First-principles data

1. ZnMg$_5$O$_6$ (No. 157): PET-OMAD-S (machine-learned potential) volume per atom 11.9 Å3/atom